DFT results

isolated slab with 8 metal-atom layers built from bulk P42/nmc ZrO2 in the (100) orientation, indexed on a 3.6 × 3.6 × 5.2 Å cell, with 1 × (O replaced by 2 Cl) on each face per 37 Å² cell
functional: PBEsol on r2SCAN+rVV10 geometries
remark: not checked against measurements
γ_surf (mean of both faces, relative to the crystal and free HCl and H2O at 0 K): 0.47 J/m2
energy measured from bulk monoclinic (P21/c) and reservoirs of free HCl and H2O at 0 K: 216.3 meV per cation
relative energy of the parent bulk polymorph, referenced to bulk monoclinic P21/c: 78.7 meV per cation
absolute difference in E_vac between the top and bottom surfaces: 0.02 eV

free-standing (111) slab of polar orthorhombic (Pca21) HfO2 with 5 cation layers, polar axis c, with 1 × (O replaced by N on the positive face and O replaced by F on the negative face) per 45 Å² cell
functional: one-shot HSE06 on r2SCAN+rVV10 orbitals and geometries
remark: not checked against measurements
γ_surf (mean of both faces, relative to the crystal and free HF and NH3 and H2O at 0 K): 1.38 J/m2
energy relative to the bulk monoclinic (P21/c) phase and free HF and NH3 and H2O at 0 K: 457.7 meV per cation
relative energy of the parent bulk polymorph, referenced to bulk monoclinic P21/c: 71.9 meV per cation
energy change from the bare film (per pair of charges put on the faces, taking up HF and NH3 and giving off H2O, negative if favorable): 0.109 eV
Δ(E_vac − E_VBM) relative to the bare film (bulk VBM, mean of the two faces): -0.32 eV

free-standing (001) slab of polar orthorhombic (Pca21) Hf0.5Zr0.5O2 with 6 cation layers, polar axis c, Hf and Zr in alternate planes, with 2 H2O taken up on each face and 1 × (H⁺ taken off on the positive face and H⁺ added on the negative face) per 26 Å² cell
functional: r2SCAN+rVV10
remark: not checked against measurements
γ_surf (mean of both faces, relative to the crystal and free H2O at 0 K): -0.19 J/m2
energy with respect to the bulk monoclinic (P21/c) phase and isolated H2O at 0 K: -13.6 meV per cation
relative energy of the parent bulk polymorph, referenced to bulk monoclinic P21/c: 39.3 meV per cation